Q: What does CCSD(T)//ωB97X-D3(BJ) give for the process MoF2Cl2(g) + e⁻ → MoF2Cl(g) + Cl⁺(g) + 2e⁻ (remark: not checked against measurements)?
A: The 0 K thermochemical limit for the reaction is 16.16 eV.

Q: What does r2SCAN-D4//ωB97X-D3(BJ) give for the Ni(C2H4)(CO)⁺ + CO + 2e⁻ channel in electron ionization of gas-phase Ni(C2H4)(CO)2 (remark: not checked against measurements; the double hybrid and the other functionals disagree)?
A: The 0 K thermochemical limit for the reaction is 9.65 eV.

Q: What does ωB97M-V//ωB97X-D3(BJ) give for dissociative electron capture by gaseous Fe(CO)(NO)2 to form the Fe(NO)2⁻ anion and neutral CO (remark: not checked against measurements; spin-contaminated)?
A: The 0 K thermochemical limit for the reaction is -0.15 eV.

Task: estimate the PBE0-D3(BJ)//ωB97X-D3(BJ) result for the electron-impact fragmentation of GaH2(AsH3) gas into the anion GaH2⁻ and the cation AsH3⁺ (remark: not checked against measurements).
Answer: 0 K thermochemical limit for the reaction 9.00 eV